Calculated properties

AgBaSi (Immm); DFT (r2SCAN); ωp: 3.07 eV; RMS Fermi velocity: 4.22 ×10⁵ m/s; figure of merit ρ0λ: 26.8 ×10⁻¹⁶ Ω m²; smallest principal plasma frequency: 1.41 eV; maximum plasma energy ħω_p: 3.70 eV; resistivity × MFP along the best axis: 18.6 ×10⁻¹⁶ Ω m²
AgCu17Ba3P6 (C2/m); DFT (r2SCAN); ωp: 3.68 eV; RMS Fermi velocity: 6.10 ×10⁵ m/s; figure of merit ρ0λ: 24.0 ×10⁻¹⁶ Ω m²; smallest principal plasma frequency: 3.12 eV; maximum plasma energy ħω_p: 4.05 eV; resistivity × MFP along the best axis: 20.1 ×10⁻¹⁶ Ω m²
ZrNi2Sr2S5 (C2/m); DFT (r2SCAN); ωp: 1.37 eV; RMS Fermi velocity: 1.99 ×10⁵ m/s; figure of merit ρ0λ: 58.5 ×10⁻¹⁶ Ω m²; smallest principal plasma frequency: 0.39 eV; maximum plasma energy ħω_p: 2.15 eV; resistivity × MFP along the best axis: 26.5 ×10⁻¹⁶ Ω m²
ZnFe5Ti4 (P4/mmm); DFT (r2SCAN); ωp: 4.33 eV; RMS Fermi velocity: 4.42 ×10⁵ m/s; figure of merit ρ0λ: 13.4 ×10⁻¹⁶ Ω m²; transport spin polarization Pt: 72 %
MnAgBaSe3 (P2_1/m); DFT (r2SCAN); ωp: 0.68 eV; RMS Fermi velocity: 1.44 ×10⁵ m/s; figure of merit ρ0λ: 172 ×10⁻¹⁶ Ω m²; smallest principal plasma frequency: 0.40 eV; maximum plasma energy ħω_p: 0.94 eV; resistivity × MFP along the best axis: 100 ×10⁻¹⁶ Ω m²
SnAuAg2Te4 (I-42m); r2SCAN+rVV10; ωp: 2.88 eV; RMS Fermi velocity: 4.56 ×10⁵ m/s; figure of merit ρ0λ: 29.7 ×10⁻¹⁶ Ω m²; smallest principal plasma frequency: 2.82 eV; maximum plasma energy ħω_p: 2.91 eV; resistivity × MFP along the best axis: 28.9 ×10⁻¹⁶ Ω m²
Sr2Mg7 (R-3m); DFT (r2SCAN); ωp: 3.83 eV; RMS Fermi velocity: 5.37 ×10⁵ m/s; figure of merit ρ0λ: 20.2 ×10⁻¹⁶ Ω m²; smallest principal plasma frequency: 3.55 eV; maximum plasma energy ħω_p: 3.96 eV; resistivity × MFP along the best axis: 19.3 ×10⁻¹⁶ Ω m²
LaSr2BaSe4 (P2/m); r2SCAN+rVV10; ωp: 2.97 eV; RMS Fermi velocity: 6.03 ×10⁵ m/s; figure of merit ρ0λ: 33.8 ×10⁻¹⁶ Ω m²; smallest principal plasma frequency: 2.80 eV; maximum plasma energy ħω_p: 3.09 eV; resistivity × MFP along the best axis: 31.7 ×10⁻¹⁶ Ω m²
SnNi2SrSb (P4/nmm); DFT (r2SCAN); ωp: 4.56 eV; RMS Fermi velocity: 5.50 ×10⁵ m/s; figure of merit ρ0λ: 13.5 ×10⁻¹⁶ Ω m²; smallest principal plasma frequency: 4.05 eV; maximum plasma energy ħω_p: 4.80 eV; resistivity × MFP along the best axis: 12.2 ×10⁻¹⁶ Ω m²
RuFeMn6 (Cmmm); DFT (r2SCAN); ωp: 2.75 eV; RMS Fermi velocity: 3.41 ×10⁵ m/s; figure of merit ρ0λ: 25.1 ×10⁻¹⁶ Ω m²; smallest principal plasma frequency: 2.20 eV; maximum plasma energy ħω_p: 3.33 eV; resistivity × MFP along the best axis: 18.0 ×10⁻¹⁶ Ω m²
Ba2Pt4InAs3 (P-4m2); DFT (r2SCAN); ωp: 3.75 eV; RMS Fermi velocity: 4.44 ×10⁵ m/s; figure of merit ρ0λ: 16.7 ×10⁻¹⁶ Ω m²; smallest principal plasma frequency: 2.15 eV; maximum plasma energy ħω_p: 4.33 eV; resistivity × MFP along the best axis: 12.6 ×10⁻¹⁶ Ω m²
Ga3Pd4La2Ca (P-4m2); DFT (r2SCAN); ωp: 3.51 eV; RMS Fermi velocity: 4.00 ×10⁵ m/s; figure of merit ρ0λ: 16.7 ×10⁻¹⁶ Ω m²; smallest principal plasma frequency: 2.25 eV; maximum plasma energy ħω_p: 4.00 eV; resistivity × MFP along the best axis: 12.9 ×10⁻¹⁶ Ω m²
CoPd2 (C2/m); DFT (r2SCAN); ωp: 5.38 eV; RMS Fermi velocity: 4.76 ×10⁵ m/s; figure of merit ρ0λ: 10.4 ×10⁻¹⁶ Ω m²; smallest principal plasma frequency: 4.62 eV; maximum plasma energy ħω_p: 6.39 eV; resistivity × MFP along the best axis: 6.70 ×10⁻¹⁶ Ω m²
CrAg3F7 (Cm); r2SCAN+U; ωp: 0.23 eV; RMS Fermi velocity: 0.57 ×10⁵ m/s; figure of merit ρ0λ: 611 ×10⁻¹⁶ Ω m²; smallest principal plasma frequency: 0.19 eV; maximum plasma energy ħω_p: 0.27 eV; resistivity × MFP along the best axis: 435 ×10⁻¹⁶ Ω m²
Sn2AgLi2 (I4_1/amd); DFT (r2SCAN); ωp: 4.36 eV; RMS Fermi velocity: 8.20 ×10⁵ m/s; figure of merit ρ0λ: 23.0 ×10⁻¹⁶ Ω m²; smallest principal plasma frequency: 3.76 eV; maximum plasma energy ħω_p: 4.63 eV; resistivity × MFP along the best axis: 20.3 ×10⁻¹⁶ Ω m²
NiYbC2 (Amm2); DFT (r2SCAN); ωp: 2.33 eV; RMS Fermi velocity: 1.31 ×10⁵ m/s; figure of merit ρ0λ: 20.1 ×10⁻¹⁶ Ω m²; smallest principal plasma frequency: 1.06 eV; maximum plasma energy ħω_p: 3.16 eV; resistivity × MFP along the best axis: 12.9 ×10⁻¹⁶ Ω m²
AgPtLa3 (P-1); DFT (r2SCAN); ωp: 2.29 eV; RMS Fermi velocity: 2.60 ×10⁵ m/s; figure of merit ρ0λ: 26.2 ×10⁻¹⁶ Ω m²; smallest principal plasma frequency: 2.07 eV; maximum plasma energy ħω_p: 2.42 eV; resistivity × MFP along the best axis: 23.6 ×10⁻¹⁶ Ω m²
Sn2SmLi (Cmcm); DFT (r2SCAN); ωp: 3.36 eV; RMS Fermi velocity: 6.42 ×10⁵ m/s; figure of merit ρ0λ: 30.4 ×10⁻¹⁶ Ω m²; smallest principal plasma frequency: 1.96 eV; maximum plasma energy ħω_p: 3.94 eV; resistivity × MFP along the best axis: 23.7 ×10⁻¹⁶ Ω m²
In4Ag2EuNa (Amm2); DFT (r2SCAN); ωp: 3.85 eV; RMS Fermi velocity: 5.85 ×10⁵ m/s; figure of merit ρ0λ: 21.2 ×10⁻¹⁶ Ω m²; smallest principal plasma frequency: 3.16 eV; maximum plasma energy ħω_p: 4.41 eV; resistivity × MFP along the best axis: 16.7 ×10⁻¹⁶ Ω m²
LuRu2Si2 (I4/mmm); DFT (r2SCAN); ωp: 4.72 eV; RMS Fermi velocity: 5.74 ×10⁵ m/s; figure of merit ρ0λ: 13.1 ×10⁻¹⁶ Ω m²; smallest principal plasma frequency: 4.35 eV; maximum plasma energy ħω_p: 5.40 eV; resistivity × MFP along the best axis: 10.0 ×10⁻¹⁶ Ω m²
PdSr8Ge2 (C2/m); DFT (r2SCAN); ωp: 1.52 eV; RMS Fermi velocity: 2.70 ×10⁵ m/s; figure of merit ρ0λ: 63.6 ×10⁻¹⁶ Ω m²; smallest principal plasma frequency: 1.28 eV; maximum plasma energy ħω_p: 1.71 eV; resistivity × MFP along the best axis: 53.5 ×10⁻¹⁶ Ω m²
Sc6Zr2Ti (P42/mnm); DFT (r2SCAN); ωp: 1.70 eV; RMS Fermi velocity: 1.52 ×10⁵ m/s; figure of merit ρ0λ: 28.6 ×10⁻¹⁶ Ω m²; smallest principal plasma frequency: 1.51 eV; maximum plasma energy ħω_p: 1.79 eV; resistivity × MFP along the best axis: 27.5 ×10⁻¹⁶ Ω m²
Al2Pt9Sb (P4/mmm); DFT (r2SCAN); ωp: 2.39 eV; RMS Fermi velocity: 2.75 ×10⁵ m/s; figure of merit ρ0λ: 25.7 ×10⁻¹⁶ Ω m²; smallest principal plasma frequency: 2.03 eV; maximum plasma energy ħω_p: 2.56 eV; resistivity × MFP along the best axis: 23.5 ×10⁻¹⁶ Ω m²
Zn2Ti2Sc (C2/m); DFT (r2SCAN); ωp: 2.13 eV; RMS Fermi velocity: 2.50 ×10⁵ m/s; figure of merit ρ0λ: 28.9 ×10⁻¹⁶ Ω m²; smallest principal plasma frequency: 1.37 eV; maximum plasma energy ħω_p: 2.90 eV; resistivity × MFP along the best axis: 16.8 ×10⁻¹⁶ Ω m²
CoHf2P (P2_1/m); DFT (r2SCAN); ωp: 3.50 eV; RMS Fermi velocity: 3.59 ×10⁵ m/s; figure of merit ρ0λ: 15.3 ×10⁻¹⁶ Ω m²; smallest principal plasma frequency: 2.66 eV; maximum plasma energy ħω_p: 3.90 eV; resistivity × MFP along the best axis: 12.4 ×10⁻¹⁶ Ω m²
Sc5ZrIr4 (P4/mmm); DFT (r2SCAN); ωp: 3.36 eV; RMS Fermi velocity: 3.78 ×10⁵ m/s; figure of merit ρ0λ: 19.0 ×10⁻¹⁶ Ω m²; smallest principal plasma frequency: 2.28 eV; maximum plasma energy ħω_p: 3.78 eV; resistivity × MFP along the best axis: 15.4 ×10⁻¹⁶ Ω m²
Ru2LaCP (Cmcm); DFT (r2SCAN); ωp: 3.08 eV; RMS Fermi velocity: 4.20 ×10⁵ m/s; figure of merit ρ0λ: 22.8 ×10⁻¹⁶ Ω m²; smallest principal plasma frequency: 2.16 eV; maximum plasma energy ħω_p: 3.91 eV; resistivity × MFP along the best axis: 14.4 ×10⁻¹⁶ Ω m²
V2Fe3Ru3 (R3m); DFT (r2SCAN); ωp: 3.10 eV; RMS Fermi velocity: 4.94 ×10⁵ m/s; figure of merit ρ0λ: 26.2 ×10⁻¹⁶ Ω m²; smallest principal plasma frequency: 3.07 eV; maximum plasma energy ħω_p: 3.12 eV; resistivity × MFP along the best axis: 26.0 ×10⁻¹⁶ Ω m²
Cu4Sr5 (P6_3/mcm); DFT (r2SCAN); ωp: 2.41 eV; RMS Fermi velocity: 3.03 ×10⁵ m/s; figure of merit ρ0λ: 28.5 ×10⁻¹⁶ Ω m²; smallest principal plasma frequency: 2.08 eV; maximum plasma energy ħω_p: 2.96 eV; resistivity × MFP along the best axis: 20.4 ×10⁻¹⁶ Ω m²
Ti4CSb2N (P-3m1); DFT (r2SCAN); ωp: 4.34 eV; RMS Fermi velocity: 4.74 ×10⁵ m/s; figure of merit ρ0λ: 12.9 ×10⁻¹⁶ Ω m²; smallest principal plasma frequency: 3.23 eV; maximum plasma energy ħω_p: 4.80 eV; resistivity × MFP along the best axis: 10.6 ×10⁻¹⁶ Ω m²
PdRhMg4 (P4/mmm); DFT (r2SCAN); ωp: 5.66 eV; RMS Fermi velocity: 8.15 ×10⁵ m/s; figure of merit ρ0λ: 13.0 ×10⁻¹⁶ Ω m²; smallest principal plasma frequency: 5.41 eV; maximum plasma energy ħω_p: 6.12 eV; resistivity × MFP along the best axis: 12.6 ×10⁻¹⁶ Ω m²
Yb2Pt2Pb (P4/mbm); DFT (r2SCAN); ωp: 3.17 eV; RMS Fermi velocity: 2.72 ×10⁵ m/s; figure of merit ρ0λ: 15.4 ×10⁻¹⁶ Ω m²; smallest principal plasma frequency: 3.04 eV; maximum plasma energy ħω_p: 3.24 eV; resistivity × MFP along the best axis: 14.9 ×10⁻¹⁶ Ω m²